First-principles data

| compound | symmetry | case | functional | remark | result |
|---|---|---|---|---|---|
| monoclinic AcNa₂Se₄Y | P2/m | - | DFT (PBEsol) | - | mh* (harmonic average over directions) 0.512 m_0; Hill shear modulus 22.19 GPa; polycrystalline Young's modulus (Hill) 55.40 GPa; ν (Hill average) 0.248; polycrystalline longitudinal elastic wave velocity vl 3.589 km s⁻¹ |
| orthorhombic copper germanate | - | uniaxial strain ∥ [010]: -0.5% | r2SCAN+D3(BJ) | not the ground state | d_max from O to its first coordination shell 1.930 angstrom; mean transverse strain ε_trans 0.174 % |
| trigonal CdI₆InTl | P312 | - | hybrid DFT (HSE06) | - | largest normal-mode wavenumber at the simulation cell's Brillouin-zone center 139.3 cm⁻¹ |
| trigonal AgS₂Sc | P3̄m1 | - | PET-OMAD-S (machine-learned potential) | - | formation energy -1.26 eV atom⁻¹ |